DFT results

## Ni3Au2Ga2 (R-3m, No. 166)
r²SCAN results
Bader volume averaged over Ni sites: 11.4 Å3
Bader volume averaged over Au sites: 19.5 Å3
Bader volume averaged over Ga sites: 12.1 Å3